{"compound": "a free-standing (100) film of 6 cation layers cut from polar orthorhombic (Pca21) HfO2", "system": "polar axis c, 1×2 cell, bare, doped with 1 Al for Hf and 1 F for O per 51 Å² cell, dopants in the middle layers", "method": "r²SCAN+rVV10", "remark": "not checked against measurements; the doped film is only metastable; includes a rearrangement of a face", "doping energy per Al atom with corundum Al2O3 and HF as reservoirs, forming monoclinic HfO2 and H2O [eV per Al]": -0.126, "magnitude of the dopant-induced change in the vacuum potential step across the slab [eV]": 0.16}
{"compound": "isolated slab with 6 metal-atom layers built from bulk ferroelectric Pca21 ZrO2 in the (010) orientation", "system": "polar axis along c, 2×1 supercell, clean surfaces, 2 Al substituting for Zr in the outermost cation layer, 1 O vacancy, both per 54 Å² supercell", "method": "PBEsol on r²SCAN+rVV10 geometries", "remark": "not checked against measurements", "energy to dissolve Al from α-alumina, with the displaced host cations forming monoclinic ZrO2 [eV per Al]": 0.265, "doping-induced shift of the dopant-side vacuum level relative to the far-side vacuum level [eV]": -0.52}